We ran LDA (VWN) on Li2O [Fm-3m] and found that its calculated widest band gap in the vicinity of the Fermi level is 4.875 eV and its calculated HOMO-LUMO gap is 4.875 eV. When it is measured, the band gap is 8.0 eV (single crystal).
When a neutral zirconium monovacancy in tetragonal HfZrN₂O [I4mm] (25-atom cell) is calculated with HSE06, the calculated widest band gap in the vicinity of the Fermi level is 1.536 eV, the calculated HOMO-LUMO gap is 0.538 eV, the total spin magnetic moment of the cell is 4 Bohr magnetons and the max. atomic spin moment ms is 0.527 Bohr magnetons.
We ran HLE17 on a scandium-on-germanium substitution in stannite Cu₂HgGeS₄ (1 in 4) and found that its calculated widest band gap in the vicinity of the Fermi level is 0.955 eV and its calculated HOMO-LUMO gap is 0.000 eV. Experiment gives undoped Cu2HgGeS4 (high-temperature orthorhombic, Pmn21) a band gap of 1.6 eV.
When a bismuth-on-zirconium substitution in a sheet of ZrNbSe₄ (1 in 6) is calculated with HSE06, the calculated widest band gap in the vicinity of the Fermi level is 0.451 eV and the calculated HOMO-LUMO gap is 0.000 eV.